Computed values

Compound	Case	Theory	Ti–O(ligand) distance [angstrom]	Shortest Ti–O(hydroxide) distance [angstrom]	Maximum Ti–OH bond distance [angstrom]	Shortest Ti–O(water) distance [angstrom]	Largest Ti–Ow bond distance [angstrom]
aqueous species Ti(H₃SiO₄)(OH)₂(H₂O)₃⁺	distorted octahedral, singlet, ligand bound by 1 O, protonated at O ×3; ligand, in any protonation state: silicate	B3LYP-D4/C-PCM with no outer waters	1.838	1.810	1.821	2.159	2.208